Calculated properties

bilayer of α-In2Se3-type Ga2Te3 (fourfold side down) midway between AbBcA BcCaB and AbBcA CaAbC stacking, sites lettered from the bottom, anions in capitals
functional: optB86b-vdW
remark: not checked against measurements; rough, as the gap is nearly or fully closed; a layer's own planes slip at some shifts, so it may keep its form only by symmetry; sensitive to the choice of valence shells
E − E(AbBcA BcCaB): 20.84 meV per unit cell
interlayer separation measured between the facing planes of atoms: 3.296 angstrom